Simulation summary

## BiCrF₅ in C2/c
r2SCAN+U results
hole mass along the b-axis: 6.5 m_e
m_h at 6° to the (100) plane normal: 19 m_e
valence-band hole effective mass at an angle of 6° to c: 27 m_e

## NbS2I2 in P-1
r2SCAN+rVV10 results
valence-band hole effective mass at an angle of 9° to c: 1.3 m_e
hole mass 14° off [1−11]: 2.3 m_e
hole mass 23° off [110]: 5.0 m_e

## Rb₄Sm₃BiS₈ in R-3m
r2SCAN+rVV10 results
basal-plane hole effective mass: 1.1 m_e
hole effective mass along the c axis: 9.7 m_e

## H₆Si₂O in P2₁2₁2₁
r2SCAN+rVV10 results
hole effective mass along the a axis: 2.7 m_e
hole mass along the b-axis: 9.3 m_e
hole effective mass along the c axis: 17 m_e

## FrVS₂ in C2/c
r2SCAN+rVV10 results
hole effective mass along the c axis: 2.0 m_e
hole effective mass along a*: 12 m_e

## C₆H₆OS₄ in Cc
r2SCAN+rVV10 results
hole mass along the b-axis: 1.5 m_e
hole effective mass along the c axis: 5.5 m_e

## thallium selenoiodide in P4/mnc
r2SCAN+rVV10 results
basal-plane hole effective mass: 0.85 m_e
hole effective mass along the c axis: 0.16 m_e

## WTe2 in P-6m2
r2SCAN+rVV10 results
basal-plane hole effective mass: 0.73 m_e
hole effective mass along the c axis: 15 m_e

## Rb₂PtAs₂ in Cmcm
r2SCAN+rVV10 results
hole effective mass along the c axis: 0.23 m_e

## La(CN2)F in Cmcm
DFT-r2SCAN results
hole mass along the b-axis: 0.56 m_e
hole effective mass along the c axis: 0.86 m_e
hole effective mass along the a axis: 2.4 m_e

## La₆CoCl₁₀ in P-1
r2SCAN+rVV10 results
hole mass 10° off [1−11]: 11 m_e
hole mass 22° off [111]: 16 m_e
hole mass 9° off [1−1−1]: 27 m_e

## Ge₂Sb₂Se₅ in P-3m1
r2SCAN+rVV10 results
basal-plane hole effective mass: 0.18 m_e
hole effective mass along the c axis: 0.35 m_e

## Na₆IrO₆ in R-3
DFT-r2SCAN results
basal-plane hole effective mass: 6.5 m_e
hole effective mass along the c axis: 9.0 m_e

## LaC₂BrO₆ in C2/c
DFT-r2SCAN results
effective mass of holes along c*: 12 m_e
hole effective mass along the a axis: 30 m_e
hole mass along the b-axis: 45 m_e

## calcium tin oxide in Imma
DFT-r2SCAN results
hole effective mass along the c axis: 1.1 m_e
hole effective mass along the a axis: 2.6 m_e
hole mass along the b-axis: 8.8 m_e

## Ba2GeTe5 in Cm
r2SCAN+rVV10 results
hole mass along the b-axis: 0.12 m_e
hole mass 4° off the a-axis: 0.63 m_e
hole eff. mass (4° from ab-plane normal): 4.0 m_e

## K₃Ca(AsO₄)₂ in C2/m
DFT-r2SCAN results
hole mass along the b-axis: 2.5 m_e
hole mass 3° off the a-axis: 2.6 m_e
hole eff. mass (3° from ab-plane normal): 30 m_e

## RbLiAg₂Br₄ in I222
r2SCAN+rVV10 results
hole mass along the b-axis: 0.60 m_e
hole effective mass along the a axis: 0.61 m_e
hole effective mass along the c axis: 1.2 m_e

## orthorhombic lead hafnate in Pbam
DFT-r2SCAN results
hole effective mass along the c axis: 0.64 m_e
hole mass along the b-axis: 0.86 m_e
hole effective mass along the a axis: 1.2 m_e

## KTlTiO₃ in C2/c
DFT-r2SCAN results
valence-band hole effective mass at an angle of 6° to c: 0.55 m_e
m_h at 6° to the (100) plane normal: 2.7 m_e
hole mass along the b-axis: 17 m_e

## SrRuIrO₆ in P312
DFT-r2SCAN results
basal-plane hole effective mass: 19 m_e
hole effective mass along the c axis: 29 m_e

## AgCr₂O₆ in P-1
r2SCAN+U results
valence-band hole effective mass at an angle of 3° to c: 1.4 m_e
hole mass 5° off [1−10]: 7.1 m_e
hole mass 20° off [110]: 13 m_e

## BaNiPuO6 in P21/c
r2SCAN+U results
hole mass along the b-axis: 5.2 m_e
hole mass 31° off [10−1]: 23 m_e
hole mass 12° off [101]: 26 m_e

## C₈H₁₈N₄O₅ in C2
r2SCAN+rVV10 results
hole effective mass along the c axis: 5.3 m_e
hole mass along the b-axis: 13 m_e
hole effective mass along the a axis: 50 m_e